Calculated properties

Calculations on Mn5Si (Amm2, no. 38) with DFT (r2SCAN) yield a net moment of 0.35 μB/atom. Calculations on Br8MnZn2 (C2/m, no. 12) with r²SCAN+U+rVV10 yield a net moment of 0.27 μB/atom.